Simulation summary

Calculations on the Va_Si defect in zirconium disilicide (ZrSi2) [Cmcm, #63] (4-fold Wyckoff position with m2m site symmetry, lowest form of this kind found) with r2SCAN + dilute-defect thermodynamics with r2SCAN vibrations (remark: this method missed its lab check on diffusion in compounds) yield a lg cd at thermal equilibrium, 400 °C, stoichiometric material, cd per lattice site of -8.0, a log10 of the equilibrium defect concentration per lattice site at 400 °C with 0.2 at.% excess Si of -10.8 and a log10 of the equilibrium defect concentration per lattice site at 400 °C with 0.2 at.% excess Zr of -2.2.
With r2SCAN ΔSCF on r2SCAN+rVV10 geometries, we obtain for an F atom (bonded to Si) of intact adsorbed SiF4 on clean a-InGaZnO4 slab (at a coverage of 0.86/nm²) (remark: its lab check passed, but had no case like this; one small patch, and a learned potential made the glass) a F 1s binding energy (referenced to the vacuum level of the adsorbate-free surface, calibrated to one measured line) of 690.95 eV.